| Formula | Symmetry | Case | Functional | Remark | Result |
|---|---|---|---|---|---|
| Pd at the coincidence boundary between Cu (111) and hexagonal wurtzite AlN (000-1) terminated by N | - | 1 solute per 0.72 nm², 13:9 surface unit cell match, twist angle 13.9°, AlN strain -2.2% and -2.2% | DFT (PBEsol) | the same calculation in r2SCAN missed its lab check; an idealized interface, with no sites tried inside the AlN; the cell's two interfaces act on each other across the thin layer; the fracture surfaces are metastable; the conductor would break within itself first; includes a transfer of charge that parted faces wouldn't have | Rice-Wang change in the work of separation per solute atom (negative if embrittling) (solute on the AlN fracture surface) 0.22 eV |
| non-crystalline Ga-Zn oxide of metal composition Ga:Zn = 1:5 | - | O atom (bonded to 4 Zn at 1.96 to 2.01 Å), sample 6, generated by quenching, no defect introduced | r2SCAN meta-GGA | such values missed their lab check; a learned potential made the glass | quadrupole coupling C_Q of ¹⁷O 2.02 MHz; field-gradient asymmetry η 0.42 |
| the reaction SiH3Cl* → SiH3* + Cl* on Si-terminated NiSi2(111) precovered with 1.7 PF3 per nm² | - | 1.15 nm² cell | r2SCAN+rVV10//rev-vdW-DF2 | the same calculation in rev-vdW-DF2 missed its lab check on clean surfaces' barriers; an adsorbed state may be short-lived; only an estimate, as no saddle converged | reverse activation barrier from the separately adsorbed products 1.62 eV |
| reaction Zr(CH3CH(CH2)CH3)Cp2Cl* + H* → ZrCp2Cl* + CH3CH(CH3)CH3* on Al-terminated D023-ZrAl3(110) | - | - | optB88-vdW//rev-vdW-DF2 | this method puts whole depositions too far uphill | reaction energy (each species adsorbed separately) -0.91 eV |
| transition state for diffusion of P into the Si-terminated hexagonal MoSi2(10-11) surface | - | P coverage 1.4 atoms/nm², between the most stable surface site and the most stable subsurface site up to 2.15 Å deep | rev-vdW-DF2 | the saddle leads to a state with a displaced host atom | largest displacement of a host atom 1.60 Å; strain energy of the host lattice 4.07 eV |
| amorphous indium gallium zinc oxide with an atomic ratio of In:Ga:Zn = 2:1:3 | - | O atom (bonded to 3 In and 1 Zn; 4.00 Å from the defect) at an O vacancy with one H 2.2 Å away (charge -1; as H on metal; the missing O was bonded to 1 Ga and 2 Zn; the metals nearest to the vacant site are In at 1.6 Å, In at 1.8 Å, Ga at 2.5 Å, Zn at 2.6 Å and Zn at 3.2 Å) | r2SCAN meta-GGA | such values missed their lab check; a learned potential made the glass; the structure isn't a minimum in HSE06; metals trap two of the electrons, and in HSE06 such forms are almost never as stable as charge +1; includes a lasting rearrangement of the glass | quadrupole coupling C_Q of ¹⁷O 3.93 MHz; field-gradient asymmetry η 0.58 |
| monoclinic HfO2 | P2_1/c | complex of substitutional Ti on the Hf site and an O self-interstitial, charge +1, spin 1/2, about C1 symmetry, nucleus: Ti with 7 O at 1.88 to 2.28 Å, part of the defect, 2.96 Å from the atom with the most spin | DD-PBE0 on HSE06 geometries | not checked against measurements | quadrupole coupling eQVzz/h of ⁴⁷Ti 10.7 MHz |
| Si | Fd-3m | Cr on Si's site at the perfect 60° dislocation, Burgers vector 1/2⟨110⟩, line along ⟨110⟩, glide plane (111), core structure: glide set, with a 5/7 ring and its core atoms paired along the line, one defect per 15.4 Å of line | r2SCAN meta-GGA | this method missed its lab check | binding energy to the dislocation (positive if they attract, Fermi level 0.21 eV above the valence band) 1.13 eV; binding energy to the dislocation (positive if they attract, Fermi level 0.34 eV above the valence band) 1.13 eV |
| NH adsorbed on Al-terminated NiAl(100) | - | - | rev-vdW-DF2 | this method missed its lab check | formation energy (against NH3(g) and H2(g)) -0.92 eV |
| ligand redistribution ZrCl4(g) + Ga(CH3)3(g) → Zr(CH3)Cl3(g) + Ga(CH3)2Cl(g) | - | - | collision-limit rate theory on ωB97M-V//ωB97X-D3(BJ) | not checked against measurements; no saddle was found, and the real rate may be far lower | log10 of an upper bound on the rate constant in cm³ molecule⁻¹ s⁻¹ (100 °C, high-pressure limit) -13.2; log10 of an upper bound on the rate constant in cm³ molecule⁻¹ s⁻¹ (200 °C, high-pressure limit) -12.1; log10 of an upper bound on the rate constant in cm³ molecule⁻¹ s⁻¹ (300 °C, high-pressure limit) -11.4; log10 of an upper bound on the rate constant in cm³ molecule⁻¹ s⁻¹ (400 °C, high-pressure limit) -10.9 |
| vacant O site in amorphous In–Sb oxide (In:Sb = 5:1) | - | electron chemical potential at the CBM, ½O2 as the reservoir | DD-PBE0 | a learned potential made the glass; not checked against measurements | standard deviation over sites of the formation energy (charge +2) 0.65 eV |
| clean C54-TiSi2(001) slab | - | surface Ti atom (bonded to H and 7 Si, and to B of the adsorbate; level with the adsorbate-free surface's top heavy atom) beside intact adsorbed BH3, surface coverage 0.64 nm⁻² | r2SCAN on r2SCAN+rVV10 geometries | the thin slab distorts; the surface is metastable, as it has a lower form; a bond of the surface opens | Bader charge of Ti (ground state) 1.26 e; Bader charge of Ti (with the core hole, counting its charge) 0.87 e |